Calculated properties

Formula  Space group  Case  Method  Remark  Result
orthorhombic Ba1 Ga2 Se4  Cccm  P_Se (site 1 of 2), 1/16 substitution  r²SCAN+D3(BJ)  -  calculated widest gap near the Fermi level 1.097 eV; calculated gap between filled and empty levels 0.452 eV
monoclinic Al2 Ni3 Pt4  C2/m  -  HISS  -  density of states within about 0.4 eV of the Fermi level 0.492 states/eV per atom
hexagonal As4 Rh6 Sc1  P-6m2  V_As^× (9-fold site), 33-atom host supercell  PBEsol  doubtful: the average over energy may be far from the value at the Fermi level itself, and can even change the other way  density of states within about 0.4 eV of the Fermi level 0.522 states/eV per atom
K3Na3Cd3Sn2PbS12  C2  -  MS2  doubtful: it includes the strain energy of another functional's geometry  energy of mixing from KNaCdSnS4 and KNaCdPbS4 in the I-4 structure 0.099 meV/atom
Ni3Si  Pm-3m  -  PBEsol+DMFT  -  largest lasting moment of a d shell in the paramagnet 0.071 μB; largest instantaneous moment of a d shell 1.002 μB
rhombohedral Bi  R-3m  Ag substituting for Bi, 1 in 32  PBEsol  doubtful  substitution energy 0.95 eV
monoclinic ordered Sn0.2Ge0.8  C2/m  Al_Sn, 1/6 substitution  rSCAN  doubtful: it includes the strain energy of another functional's geometry  substitution energy -0.47 eV
Ca2Pt2Sn  C2/m  As substituting for Sn, 1 in 6  rev-vdW-DF2  -  density of states within about 0.4 eV of the Fermi level 0.441 states/eV per atom